{"formula": "AuNbTiHf", "sg": "P4mm", "xc": "PBEsol+SOC", "N(E) within ~0.2 eV of E_F [states/eV per atom]": 1.004, "mean magnitude of the group velocity on the Fermi surface [10⁵ m/s]": 3.527}